Simulation summary

Q: What does r2SCAN+D3(BJ) give for a (001) slab of orthorhombic SnNb in Cmcm, No. 63 (film thickness 11.1 Å)?
A: The electron work function is 3.67 eV.

Q: What does r²SCAN give for monoclinic Sc<sub>5</sub>GeSeS<sub>4</sub> in C2/m, No. 12?
A: The compression modulus is 81 GPa.

Task: estimate the HSE result for a Mn atom occupying a Hf lattice site (MnHf) in rhombohedral Pd<sub>4</sub>Hf<sub>3</sub> in R-3, No. 148 (1-in-12 replacement).
Answer: density of states within about 0.4 eV of the Fermi energy 0.447 states/eV per atom, spin polarization near the Fermi level 1.38 %, M<sub>tot</sub> per cell 4.031 μ_B and maximum site-projected spin moment 4.369 μ_B

Q: What does r²SCAN give for a Hg atom occupying an In lattice site (HgIn) (site 2 of 2) in rhombohedral In<sub>2</sub>Zn<sub>3</sub>Se<sub>6</sub> in R3, No. 146 (1-in-6 replacement)?
A: The substitution energy E<sub>sub</sub> is 2.11 eV.

Q: What does r2SCAN+rVV10 give for a neutral Se vacancy (VSe) (site 4 of 4) in hexagonal CrTa<sub>3</sub>Se<sub>8</sub> in P-6m2, No. 187 (36-atom simulation cell) (remark: not the ground state)?
A: The density of states within about 0.4 eV of the Fermi energy is 0.412 states/eV per atom, the spin polarization near the Fermi level is 11.04 %, the M<sub>tot</sub> per cell is 11.12 μ_B and the maximum site-projected spin moment is 2.841 μ_B.

Task: estimate the r²SCAN result for the (100) surface of HgS in P42/mnm (14.3 Å film).
Answer: specific surface energy 0.13 J/m²

Q: What does SevenNet-l3i5 (machine-learned potential) give for a neutral In antisite on the Ga site (InGa) in tetragonal GaIn<sub>3</sub>Cu<sub>2</sub> in P-4m2, No. 115 (vs. pure elements, 24 atoms/cell)?
A: The ΔE<sub>f</sub> is 0.06 eV.

Task: estimate the MS-B86bl result for an As atom occupying a S lattice site (AsS) in orthorhombic HgAgSBr in Pmma, No. 51 (1-in-8 replacement) (remark: doubtful: it includes the strain energy of another functional's geometry).
Answer: substitution energy E<sub>sub</sub> 0.81 eV